Crystal & Symmetry & Method & ΔE$_{f}$ [eV per atom] \\
\hline
LaIr2Zn9 & I41/amd & DFT-r2SCAN & -0.36 \\
RbHgRhCl6 & P312 & r2SCAN+rVV10 & -1.20 \\
Ba$_{2}$BiNPt & P4/mmm, No. 123 & r2SCAN+rVV10 & -0.88 \\
AuNiRhZr & Pmmm, No. 47 & DFT-r2SCAN & -0.60 \\
zinc aluminum telluride & Fd$\bar{3}$m, No. 227 & r2SCAN+rVV10 & -0.48 \\
As$_{3}$Cd$_{3}$Ce & Cmcm, No. 63 & r2SCAN+rVV10 & -0.63 \\
CuHf$_{3}$Pt$_{12}$ & P4/mmm, No. 123 & DFT-r2SCAN & -0.90 \\
La$_{3}$Ni$_{8}$Sc & R3m, No. 160 & DFT-r2SCAN & -0.29 \\